First-principles data

crystal & system & method & remark & result \\
\hline
Mn_6 cluster on a 1T-HfS$_2$ monolayer & most stable flat-lying geometry & r2SCAN+rVV10 & the flat form isn't level & minimum intra-cluster Mn-Mn bond length 2.65 Å; distance to the nearest surface S atom 2.25 Å; overall charge state of the cluster from Bader charge analysis 3.50 e; total Hirshfeld spin moment of the cluster 5.7 Bohr magnetons; binding energy of the cluster to the surface, relative to the free cluster in the same frozen geometry (positive if bound) 8.19 eV \\
Mn_3 on O-terminated TiN(111), O filling every site of the next N layer & most stable flat-lying geometry & r2SCAN+rVV10 & an idealized termination & minimum intra-cluster Mn-Mn bond length 2.90 Å; distance to the nearest surface O atom 2.08 Å; overall charge state of the cluster from Bader charge analysis 2.92 e; total Hirshfeld spin moment of the cluster 4.7 Bohr magnetons; binding energy of the cluster to the surface, relative to the free cluster in the same frozen geometry (positive if bound) 6.26 eV \\
a 6-atom Mn cluster on bare GaAs(110) & lowest flat-lying form & r2SCAN+rVV10 & its magnetic state differs between methods; the flat form isn't level & minimum intra-cluster Mn-Mn bond length 2.67 Å; distance to the nearest surface As atom 2.50 Å; overall charge state of the cluster from Bader charge analysis 2.91 e; total Hirshfeld spin moment of the cluster 25.5 Bohr magnetons; binding energy of the cluster to the surface, relative to the free cluster in the same frozen geometry (positive if bound) 9.91 eV \\